Simulation summary

We ran DFT (r2SCAN) on Ta₄CoC₂ (space group Cmcm, No. 63) and found that its volume is 13.2 Å³/atom.
We ran DFT (r2SCAN) on SrNiPd4 (space group P-6m2) and found that its formation energy is -0.30 eV/atom.